Calculated properties

1. Al0.67Sc0.33N (wurtzite), Zn content 8.33% and Si content 8.33% of cation sites, stress-free, one quasi-random Al24Sc16Si4Zn4N48 cell, uniform polarization reversal through the layered hexagonal structure: DFT (LDA) (remark: the same calculation in r2SCAN+rVV10 missed its lab check; real films switch at far lower fields) intrinsic coercive field from the path's steepest slope (forward) 10.0 MV/cm, intrinsic coercive field from the path's steepest slope (backward) 9.7 MV/cm
2. polar o-ZrO2 with 6.25% of the cations replaced by La and 1.56% of the O sites left vacant as compensation, (111) film at +2% biaxial strain, one quasi-random Zr30La2O63 cell, uniform polarization reversal through the tetragonal structure: DFT-PBEsol (remark: the same calculation in r2SCAN+rVV10 missed its lab check; the tetragonal structure is distorted; real films switch at far lower fields) intrinsic coercive field from the path's steepest slope (forward) 14.8 MV/cm, intrinsic coercive field from the path's steepest slope (backward) 4.4 MV/cm
3. polar orthorhombic (Pca21) HfO2 with Y on 6.25% of the cation sites and compensating vacancies on 1.56% of the O sites, (001) film at 0% biaxial strain, one quasi-random Hf30Y2O63 cell, uniform polarization reversal with oxygen crossing the cation planes, through Pbcm: DFT-r2SCAN (remark: the same calculation in r2SCAN+rVV10 missed its lab check; real films switch at far lower fields) intrinsic coercive field from the path's steepest slope (forward) 19.4 MV/cm, intrinsic coercive field from the path's steepest slope (backward) 19.3 MV/cm
4. AlN (wurtzite), Mg content 16.7% and Hf content 16.7% of cation sites, (0001) film at 0% biaxial strain, one quasi-random Al32Mg8Hf8N48 cell, uniform polarization reversal through the layered hexagonal structure: DFT-PBEsol (remark: the same calculation in r2SCAN+rVV10 missed its lab check; real films switch at far lower fields) intrinsic coercive field from the path's steepest slope (forward) 21.4 MV/cm, intrinsic coercive field from the path's steepest slope (backward) 21.0 MV/cm
5. polar orthorhombic (Pca21) Hf0.75Zr0.25O2 with Si on 6.25% of the cation sites, stress-free, one quasi-random Hf23Zr7Si2O64 cell, uniform polarization reversal through the tetragonal structure: DFT (LDA) (remark: the same calculation in r2SCAN+rVV10 missed its lab check; the tetragonal structure is distorted; real films switch at far lower fields) intrinsic coercive field from the path's steepest slope (forward) 28.5 MV/cm, intrinsic coercive field from the path's steepest slope (backward) 10.1 MV/cm
6. polar orthorhombic (Pca21) Hf0.5Zr0.5O2 with Al on 3.12% of the cation sites, Gd on 3.12% of the cation sites and compensating vacancies on 1.56% of the O sites, stress-free, one quasi-random Hf15Zr15AlGdO63 cell, uniform polarization reversal with the polar and spacer layers swapping roles: r2SCAN+rVV10 (remark: this method missed its lab check; another path to the same state is lower; real films switch at far lower fields) intrinsic coercive field from the path's steepest slope (forward) 15.4 MV/cm, intrinsic coercive field from the path's steepest slope (backward) 9.9 MV/cm
7. AlN (wurtzite), B content 12.5% and Gd content 12.5% of cation sites, stress-free, one quasi-random Al36B6Gd6N48 cell, uniform polarization reversal through the layered hexagonal structure: DFT (LDA) (remark: the same calculation in r2SCAN+rVV10 missed its lab check; real films switch at far lower fields) intrinsic coercive field from the path's steepest slope (forward) 55.4 MV/cm, intrinsic coercive field from the path's steepest slope (backward) 47.0 MV/cm
8. cation-codoped polar orthorhombic ZrO2 containing Ge (6.25% of cation sites) and Ti (6.25% of cation sites), stress-free, one quasi-random Zr28Ge2Ti2O64 cell, uniform polarization reversal with oxygen crossing the cation planes, through Pbcm: r2SCAN+rVV10 (remark: this method missed its lab check; the polar phase is strongly distorted; real films switch at far lower fields) intrinsic coercive field from the path's steepest slope (forward) 12.8 MV/cm, intrinsic coercive field from the path's steepest slope (backward) 13.0 MV/cm
9. Al-doped wurtzite ZnO with Al on 8.33% of cation sites and charge-compensating vacancies on 4.17% of cation sites, stress-free, one quasi-random Zn42Al4O48 cell, uniform polarization reversal through the layered hexagonal structure: DFT (LDA) (remark: the same calculation in r2SCAN+rVV10 missed its lab check; real films switch at far lower fields) intrinsic coercive field from the path's steepest slope (forward) 17.6 MV/cm, intrinsic coercive field from the path's steepest slope (backward) 16.4 MV/cm
10. cation-codoped polar orthorhombic ZrO2 containing Mg (6.25% of cation sites) and Mo (6.25% of cation sites), stress-free, one quasi-random Zr28Mg2Mo2O64 cell, uniform polarization reversal with oxygen crossing the cation planes, through Pbcm: DFT-PBEsol (remark: the same calculation in r2SCAN+rVV10 missed its lab check; real films switch at far lower fields) intrinsic coercive field from the path's steepest slope (forward) 13.7 MV/cm, intrinsic coercive field from the path's steepest slope (backward) 12.7 MV/cm
11. GaN (wurtzite), Sr content 12.5% and Sn content 12.5% of cation sites, stress-free, one quasi-random Ga36Sr6Sn6N48 cell, uniform polarization reversal through the layered hexagonal structure: DFT-r2SCAN (remark: the same calculation in r2SCAN+rVV10 missed its lab check; real films switch at far lower fields) intrinsic coercive field from the path's steepest slope (forward) 35.7 MV/cm, intrinsic coercive field from the path's steepest slope (backward) 33.7 MV/cm
12. La,Y-codoped polar orthorhombic (Pca2_1) HfO2 with La on 3.12% and Y on 3.12% of the cation sites and compensating vacancies on 1.56% of the O sites, stress-free, one quasi-random Hf30LaYO63 cell, uniform polarization reversal with oxygen crossing the cation planes, through Pbcm: DFT (LDA) (remark: the same calculation in r2SCAN+rVV10 missed its lab check; real films switch at far lower fields) intrinsic coercive field from the path's steepest slope (forward) 18.9 MV/cm, intrinsic coercive field from the path's steepest slope (backward) 19.0 MV/cm
13. polar orthorhombic (Pca21) ZrO2 with Ca on 6.25% of the cation sites and W on 6.25% of the cation sites, stress-free, one quasi-random Zr28Ca2W2O64 cell, uniform polarization reversal through the tetragonal structure: DFT-PBEsol (remark: the same calculation in r2SCAN+rVV10 missed its lab check; real films switch at far lower fields) intrinsic coercive field from the path's steepest slope (forward) 6.6 MV/cm, intrinsic coercive field from the path's steepest slope (backward) 8.2 MV/cm
14. cation-codoped polar orthorhombic ZrO2 containing Ga (3.12% of cation sites) and V (3.12% of cation sites), stress-free, one quasi-random Zr30GaVO64 cell, uniform polarization reversal with oxygen crossing the cation planes, through Pbcm: DFT-PBEsol (remark: the same calculation in r2SCAN+rVV10 missed its lab check; real films switch at far lower fields) intrinsic coercive field from the path's steepest slope (forward) 12.2 MV/cm, intrinsic coercive field from the path's steepest slope (backward) 12.5 MV/cm
15. ZnO (wurtzite), Na content 8.33% and Sc content 8.33% of cation sites, stress-free, one quasi-random Zn40Na4Sc4O48 cell, uniform polarization reversal through the layered hexagonal structure: DFT (LDA) (remark: the same calculation in r2SCAN+rVV10 missed its lab check; real films switch at far lower fields) intrinsic coercive field from the path's steepest slope (forward) 11.4 MV/cm, intrinsic coercive field from the path's steepest slope (backward) 9.3 MV/cm
16. polar o-HfO2 with 3.12% of the cations replaced by Sr and 1.56% of the O sites left vacant as compensation, (001) film at +2% biaxial strain, one quasi-random Hf31SrO63 cell, uniform polarization reversal with the polar and spacer layers swapping roles: r2SCAN+rVV10 (remark: this method missed its lab check; the path passes a structure below both polar states; real films switch at far lower fields) intrinsic coercive field from the path's steepest slope (forward) 20.2 MV/cm, intrinsic coercive field from the path's steepest slope (backward) 14.2 MV/cm